First-principles data

According to transition-state theory on r²SCAN+rVV10, dicarbonyl(cyclopentadienyl)(ethyl)ruthenium adsorbed on a full inhibitor layer of acetylacetone (enol) (bound by Hacac → C5H7O2* + ½ H2; 3.4 per nm²) on bare TiN(100) (1.78 nm² cell, gas at 10 Pa) (remark: not checked against measurements; its electronic state is in doubt; with estimated vibrations) has a log10 θeq of the intact molecule at 250 °C, neglecting reactions of -9.7.
At the transition-state theory on optB88-vdW//r²SCAN+rVV10 level, the reaction Hf(NMe2)4 → C8H23HfN4* + H* (by C-H scission; Hf(NMe2)4 = tetrakis(dimethylamido)hafnium) at a full inhibitor layer of (3-aminopropyl)triethoxysilane (bound by APTES → SiC7H18NO2* + C2H5O*; 1.3 per nm²) on bare (110) face of tungsten (1.48 nm² periodic slab, gas held at 10 Pa) (remark: not checked against measurements; a product has no bond to the surface, and might desorb; assumes that the H is carried off; its electronic state is in doubt; the reference layer relaxed to a lower form; with estimated vibrations) shows a log10 of the net turnover frequency in s⁻¹ at 150 °C, neglecting competing reactions of -17.7, a log10 of the net turnover frequency in s⁻¹ at 250 °C, neglecting competing reactions of -15.7 and a log10 of the net turnover frequency in s⁻¹ at 350 °C, neglecting competing reactions of -14.2.
At the transition-state theory on r²SCAN+rVV10 level, the reaction O-H* + ZnEt2 → O-ZnEt* + C2H6 (ZnEt2 = diethylzinc) at a full inhibitor layer of (dimethylamino)trimethylsilane (bound by SiMe3(NMe2) + H* → SiC3H9* + C2H7N; 2.5 per nm²), less one molecule per cell, on amorphous HfO₂ with 6.7 OH per 100 Å² of surface (1.19 nm² periodic slab, gas held at 10 Pa) (remark: not checked against measurements; one patch of a glass that a learned potential made; with estimated vibrations) shows a log10 of the rate coefficient for desorption of the gaseous product in s⁻¹ at 250 °C of 11.7 and a lg of the reactive collision probability at the surface at 250 °C of 0.0.
At the optB88-vdW//r²SCAN+rVV10 level, the reaction [C2H4S2]H* + Ru(EtCp)2 → [C2H4S2]Ru(EtCp)* + EtCpH (Ru(EtCp)2 = bis(ethylcyclopentadienyl)ruthenium) at a full inhibitor layer of 1,2-ethanedithiol (bound by ethanedithiol → C2H5S2* + ½ H2; 6.1 per nm²), less one molecule per cell, on bare (111) face of copper (1.48 nm² of surface per supercell) (remark: not checked against measurements; a higher saddle may lie on the way; an unconfirmed saddle; the reference layer relaxed to a lower form) shows an ETS relative to the separated reactants of 0.24 eV and a ΔE‡ (from the adsorbed state) of 1.29 eV.
According to optB88-vdW//r²SCAN+rVV10, the reaction O-H* + ZrCp(NMe2)3 → O-Zr(C5H5)(NMe2)2* + HNMe2 (ZrCp(NMe2)3 = (cyclopentadienyl)tris(dimethylamido)zirconium) at a full inhibitor layer of (dimethylamino)trimethylsilane (bound by SiMe3(NMe2) + H* → SiC3H9* + C2H7N; 2.8 per nm²), less one molecule per cell, on amorphous SiO₂ with 4.1 OH per 100 Å² of surface (1.45 nm² of surface per supercell) (remark: not checked against measurements; an unconfirmed saddle; one patch of a glass that a learned potential made; the slab has a lower form) has an ETS relative to the separated reactants of -0.85 eV and a ΔE‡ (from the adsorbed state) of 0.19 eV.
According to transition-state theory on optB88-vdW//r²SCAN+rVV10, bis(ethylcyclopentadienyl)ruthenium adsorbed on a full inhibitor layer of 1-hexene (bound by BuCHCH2 → C6H11* + ½ H2; 4.4 per nm²), less one molecule per cell, on bare (0001) face of ruthenium (1.57 nm² periodic slab, gas held at 10 Pa) (remark: not checked against measurements; with estimated vibrations) has a log10 θeq of the intact molecule at 250 °C, neglecting reactions of -2.8.
According to transition-state theory on rev-vdW-DF2//r²SCAN+rVV10, bis(acetylacetonato)dioxomolybdenum adsorbed on 2×1-reconstructed Si(100) with both atoms of each dimer terminated by one H apiece (2.36 nm² periodic slab, gas held at 10 Pa) (remark: not checked against measurements) has a log10 θeq of the intact molecule at 250 °C, neglecting reactions of -7.4.